DFT results

## rhombohedral MgO6V2Zr (space group No. 146), neutral F in an interstitial position (F_i), supercell size: 40 atoms, reference: pure elements
r2SCAN meta-GGA results
remark: doubtful: the run may have ended in a false, metastable or unconverged electronic or spin state
defect formation energy: -2.2 eV

## MgTl2SiTe4 (space group I-42m), neutral Si vacancy, 32-atom cell, from the pure elements
r2SCAN meta-GGA results
remark: doubtful: it includes the strain energy of another functional's geometry
defect formation energy: 2.5 eV

## rhombohedral C2SiTa (space group No. 160), neutral C vacancy (V_C) (site 3 of 8), supercell size: 48 atoms, reference: pure elements
DFT (PBEsol) results
defect formation energy: 2.2 eV

## rhombohedral CdS (cadmium sulfide) (space group No. 160), neutral S vacancy (V_S) (site 4 of 4), 32-atom simulation cell, Cd-rich chemical potentials
optB86b-vdW results
remark: doubtful: it includes the strain energy of another functional's geometry
defect formation energy: 1.4 eV